First-principles data

crystal; symmetry; system; method; remark; result
La_Hf–V_O complex at the 180° (010) domain wall in orthorhombic Pca2_1 HfO₂; -; opposite sign of tetragonal distortion in the two domains, no polar-layer offset, local Pbca structure, defect of charge +1 at fractional coordinates (0, 0, 0) and (0.25, -0.25, 0.25) of the paraelectric parent, 3-coordinated oxygen site, wall area 53 Å² per defect; r2SCAN+rVV10; "not checked against measurements; the defect's form is only metastable; uncorrected for its images' field, which can attract the wall"; energy difference between the two domains (absolute value) 0.314 eV
cyclo-CH(CH₂CH₃)CH₂CH₂CH₂CH₂ adsorbed on Ru(0001); -; -; detailed balance with unit sticking on optB88-vdW//rev-vdW-DF2; the same calculation in rev-vdW-DF2 missed its lab check on binding energies; "log10(k_des/s⁻¹) at 200 °C 6.6; log10(k_des/s⁻¹) at 300 °C 8.4; log10(k_des/s⁻¹) at 400 °C 9.6"
Ca/Ge co-substituted wurtzite GaN with cation-site fractions of 8.33% Ca and 8.33% Ge; -; stress-free, Ga₄₀Ca₄Ge₄N₄₈ SQS supercell, one configuration; r2SCAN+rVV10; -; "average volume per cation 23.47 Å³; unit-cell c/a ratio 1.626; mean dimensionless internal parameter, u 0.3773"
the reaction Ti(CH3CH(CH3)O)4(NH2)* → Ti(CH3CH(CH3)OH)(CH3CH(CH3)O)3(NH)* on N/Ti-terminated TiN(100); -; -; RPBE//rev-vdW-DF2; -; activation barrier relative to the adsorbed reactant 1.44 eV
m-O₂Zr; -; N–H defect pair (N_O–Hᵢ), charge 0, on the O site with 3 Zr at 2.05 to 2.16 Å, atom: N with 1 H at 1.03 Å, 3 Zr at 2.13 to 2.22 Å and 3 O at 2.60 to 2.76 Å, part of the defect; PBEsol ΔSCF on r2SCAN geometries; such values missed their lab check; N 1s XPS chemical shift vs. N on the O site (q = -1) 0.84 eV
reaction of adsorbed CH with adsorbed O to form adsorbed OH and adsorbed C on Ni(111); -; -; optB88-vdW//rev-vdW-DF2; the same calculation in rev-vdW-DF2 missed its lab check; activation barrier from reactants adsorbed at infinite separation 1.86 eV
Al(CH3CH(CH2)CH3)2(acac) adsorbed on Al/Sc-terminated Al3Sc(111); -; acac: acetylacetonate; rev-vdW-DF2; -; "longest intra-adsorbate Al-O bond length 1.88 Å; longest intra-adsorbate C-O bond length 1.45 Å"
clean Cu(111) surface; -; "reaction C3H7Cl2Si* + H2O → C3H8Cl2Si + OH* at a full inhibitor layer of trichloro(propyl)silane (bound by Si(nPr)Cl3 → SiC3H7Cl2* + Cl*; 2.0 per nm²), 10 Pa gas pressure, 1.48 nm² cell"; transition-state theory on optB88-vdW//r2SCAN+rVV10; "r2SCAN+rVV10 missed its lab check on layers' densities and losses; includes a rearrangement of the surface"; "activation energy for reaction out of the adsorbed state from the Arrhenius equation at 250 °C 1.07 eV; log10 of the forward rate constant from the adsorbed state (s⁻¹) at 250 °C 2.4"
amorphous 2:2:1 indium-gallium-zinc oxide; -; "O atom (bonded to 4 In; 3.94 Å from the defect) at interstitial H (charge -1; as a hydroxyl; nearest metals Zn at 2.6 Å, In at 2.7 Å, In at 2.8 Å, In at 3.0 Å and Ga at 3.2 Å)"; DFT (r2SCAN); "such values missed their lab check; a learned potential made the glass; metals trap two of the electrons, and in HSE06 such forms are almost never as stable as charge +1; includes a lasting rearrangement of the glass"; "NQCC C_Q for ¹⁷O -3.22 MHz; η_Q 0.51"
Si–O bond-breaking reaction of the SiO₂ model cluster Si(OSiH₃)₂(OH)-OSiH₃ with HF and H₃PO₄ in water; -; associative mechanism, 3 additional explicit waters, preformed etchant complex at 1 mol/L; ωB97M-V/C-PCM//B3LYP-D4; this method missed its lab check; "activation free energy at 25 °C (largest rise from the reactants or any earlier minimum) 68.3 kJ/mol; log10(k_Eyring/s⁻¹) per bond at 25 °C with 1 mol/L pre-associated etchant 0.8"
AlMe2Cl adsorbed on a free monolayer of MoS2, with one top S in 16 missing; -; coverage 0.72 per nm², intact; ωB97M-V//r2SCAN+rVV10; "not checked against measurements; counts from the monomer, though the vapour can be largely dimers"; E_ad (negative values indicate attraction to the surface) -0.77 eV
bixbyite In₂O₃; Ia3̄; Mg-on-In substitution, charge q = -1, host site In (CN 6, d(In–O) = 2.18 Å); DFT (r2SCAN); -; "average Bader charge of 6 O atoms 2.1 Å from the defect center -1.33 e; average Bader charge of 6 In atoms 3.3 Å from the defect center 1.92 e; average Bader charge of 3 In atoms 3.8 Å from the defect center 1.92 e"
TiF₂ on the Si-terminated C49-TiSi₂(021) surface (a < c < b); -; -; RPBE//rev-vdW-DF2; "the same calculation in rev-vdW-DF2 missed its lab check; the surface itself rearranges"; formation energy relative to Ti(s), HF(g) and H₂(g) -3.47 eV
aqueous cleavage of the Ge-O bond of Ge(GeH3)3-OH (a cluster model of germanium) by HF2⁻; -; 3 additional explicit water molecules, 1 M etchant, associative mechanism; PBE0-D3(BJ)/SMD//B3LYP-D4; this method missed its lab check; "activation free energy at 25 °C (largest rise from the reactants or any earlier minimum) 58.0 kJ/mol; log10 of the per-bond transition state theory rate in s⁻¹ at 25 °C in 1 M etchant 2.6"
gas-phase dissociative electron attachment e⁻ + 1,4-C6H4F2 → C6H4F (SMILES Fc1cc[c]cc1) + F⁻; -; parent molecule: 1,4-difluorobenzene; ωB97M-V//ωB97X-D3(BJ); not checked against measurements; thermochemical threshold at 0 K 2.17 eV
bare Ag(111) surface; -; ordered monolayer of the carboxylic acid C19H38O2 (R-COOH → RCOO* + ½ H2, R = octadecyl), 5.56 × 10¹⁴ molecules/cm², 2 per cell; BEEF-vdW on rev-vdW-DF2 geometries; "this kind of calculation missed its lab check; such changes were mostly too negative"; ΔΦ -0.05 eV
the gas-phase dissociative electron attachment e⁻ + GeClI3 → GeI3⁻ + Cl; -; -; r2SCAN-D4//ωB97X-D3(BJ); not checked against measurements; thermochemical threshold at 0 K -0.25 eV
gaseous GeH(OH)⁺; -; doublet, cation of: hydrido(hydroxo)germanium; ωB97X-D3(BJ); -; "Hirshfeld charge on Ge 0.88 e; Hirshfeld charge on the terminal H atom bonded to the central Ge 0.09 e; net Hirshfeld charge of the hydroxide ligand 0.04 e; Hirshfeld spin on Ge 0.65; spin population (Hirshfeld) of the terminal hydrogen attached to the central germanium 0.20; sum of Hirshfeld spin populations on O and H of the hydroxo ligand 0.15"
amorphous 1:3:2 indium-gallium-zinc oxide; -; "O atom (neighbours Ga at 1.86 Å (which has 4 O), Ga at 1.91 Å (4 O), Zn at 1.98 Å (4 O), Ga at 2.29 Å (6 O); 3.93 Å from the defect) at interstitial H (charge -1; as H on metal; nearest metals In at 1.7 Å, Zn at 1.9 Å, Ga at 2.3 Å, Ga at 2.9 Å and In at 3.3 Å)"; HSE06 on r2SCAN geometries; "such values missed their lab check; a learned potential made the glass; usually not the lowest form at this charge"; "NQCC C_Q for ¹⁷O 3.51 MHz; η_Q 0.29"
Ti at the coincidence interface of Cu(111) with Ti(0001); -; 1 solute per 0.66 nm², 4:3 surface unit cell match, twist angle 30°, Ti strain -0.6% and -0.6%; DFT (r2SCAN); "this method missed its lab check; an idealized interface, with no sites tried inside the Ti; the conductor would break within itself first"; "solute-induced change in the work of separation per solute atom in the Rice-Wang model, solute on the Cu side after fracture (negative = embrittling) 0.07 eV; work of separation with solute minus that without, per area (solute on the Cu side of the fracture) 0.02 J/m^2"
the gas-phase dissociative ionization e⁻ + Si(NEtMe)(OMe)2 → Si(NEtMe)(OMe)⁺ + OCH3 + 2 e⁻; -; -; r2SCAN-D4//ωB97X-D3(BJ); not checked against measurements; thermochemical threshold at 0 K 10.43 eV
a-SiO₂ slab with 4.1 surface OH per nm²; -; "tetrakis(dimethylamido)zirconium adsorbed on a full inhibitor layer of (dimethylamino)trimethylsilane (bound by SiMe3(NMe2) + H* → SiC3H9* + C2H7N; 2.8 per nm²), 1.45 nm² surface unit cell"; r2SCAN+rVV10; "not checked against measurements; one patch of a glass that a learned potential made; the slab has a lower form"; molecular E_ads, negative for exothermic adsorption -0.74 eV
the gas-phase ion-pair formation e⁻ + SnH3(NCO) → SnH2(NCO)⁺ + H⁻ + e⁻; -; -; PBE0-D3(BJ)//ωB97X-D3(BJ); not checked against measurements; thermochemical threshold at 0 K 10.23 eV
gas-phase ion-pair formation e⁻ + ZnEt(SiMe3) → ZnEt⁻ + SiMe3⁺ + e⁻; -; -; PBE0-D3(BJ)//ωB97X-D3(BJ); not checked against measurements; thermochemical threshold at 0 K 8.24 eV